* hydroxylated monoclinic HfO2(001), with 7.6 bridging OH per nm², reaction O-H* + AlEt3 → O-AlEt2* + C2H6 (first ligand exchange), simulation cell of area 1.06 nm²: r²SCAN+rVV10 (remark: charges from the smooth valence density) effective Bader charge at the TS geometry of the H atom taking part in the reaction 0.43 e, effective Bader charge at the TS geometry of the Al atom taking part in the reaction 2.33 e, effective Bader charge at the TS geometry of the C atom taking part in the reaction -0.50 e